Task: estimate the optB88-vdW//rev-vdW-DF2 result for NH3* → NH2* + H* on Mo(321) precovered with 3.6 N(CH3)2/nm² (cell cross-section 1.11 nm^2) (remark: not checked against measurements).
Answer: ΔE of reaction with adsorbates at infinite separation -1.31 eV

Task: estimate the PBEsol on r²SCAN+rVV10 geometries result for a shorted metal-ferroelectric-metal structure of Pca2_1 ZrO2(001) with Ti-terminated TiN(111) as top and bottom electrodes (8 cation planes thick, rock-salt TiN strained to fit the film, abrupt single-domain model, polarization counted from cubic fluorite, with 1/2 O removed for each outermost cation at its top interface, polarized away from the top interface) (remark: not checked against measurements).
Answer: out-of-plane electric field in the film (negative when opposite to the polarization) -0.8 MV/cm